DFT results

BaZrPbO5 (C2/c) / r2SCAN / computed smallest direct gap 1.606 eV
Pb2H2Cl4 (P21/c) / rMS-RPBEl (remark: doubtful: it includes the strain energy of another functional's geometry) / formation energy -0.40 eV/atom
MgZr3O (magnesium zirconium oxide) (#63) / PBEsol / volume 18.1 Å³/atom
intermetallic WAg12 (#204) / optB88-vdW (remark: doubtful: it includes the strain energy of another functional's geometry) / formation energy 0.35 eV/atom